DFT results

We ran HSE06 on Zr2Al4C5 in R-3m and found that its computed VBM–CBM gap is 0.0 eV.
When La2Ni2O5 in P42/m is calculated with HSE06, the computed VBM–CBM gap is 3.3 eV.